First-principles data

With HSE06 on r²SCAN geometries, we obtain for an O atom (bonded to 1 In, 1 Ga and 2 Zn; 3.86 Å from the defect) at interstitial H (charge -1; as H on metal; nearest metals Zn at 1.6 Å, In at 1.8 Å, Ga at 2.5 Å, Zn at 3.0 Å and In at 3.2 Å) in a-InGaZnO₄ (cooling rate 270 K/ps) (remark: such values missed their lab check; a learned potential made the glass; usually not the lowest form at this charge) a ¹⁷O quadrupolar coupling constant C_Q of -2.24 MHz.
With r2SCAN, we obtain for an O atom (bonded to 2 In, 1 Ga and 1 Zn; 3.16 Å from the defect) at an O vacancy holding one H (charge -1; as H on metal; the missing O was bonded to 1 In, 2 Ga and 1 Zn; nearest metals Ga at 1.7 Å, Ga at 1.7 Å, Zn at 1.9 Å, In at 2.6 Å and Ga at 3.2 Å) in amorphous In-Ga-Zn-O (In:Ga:Zn = 1:3:6) (remark: such values missed their lab check; a learned potential made the glass; metals trap two of the electrons, and in HSE06 such forms are almost never as stable as charge +1) a ¹⁷O quadrupolar coupling constant C_Q of 1.84 MHz and a quadrupole asymmetry parameter η of 0.83.
With LAK on r²SCAN geometries, we obtain for an O atom (bonded to 2 In and 2 Zn; 2.70 Å from the defect) (the lower in coupling of 2 such) at interstitial H (charge -1; as a hydroxyl; nearest metals Zn at 2.2 Å, Zn at 2.3 Å, In at 2.5 Å, In at 2.6 Å and In at 2.6 Å) in amorphous In-Zn-O with In:Zn = 1:3 (remark: such values missed their lab check; a learned potential made the glass; it may ionize in a larger cell; metals trap two of the electrons, and in HSE06 such forms are almost never as stable as charge +1; includes a lasting rearrangement of the glass) a ¹⁷O quadrupolar coupling constant C_Q of 0.92 MHz.
With r2SCAN, we obtain for an O atom (bonded to 3 In and 1 Zn at 2.19 to 2.26 Å) in amorphous In-Zn-O with In:Zn = 1:1 (defect-free, quenched sample 2) (remark: such values missed their lab check; a learned potential made the glass) a ¹⁷O quadrupolar coupling constant C_Q of -2.61 MHz and a quadrupole asymmetry parameter η of 0.39.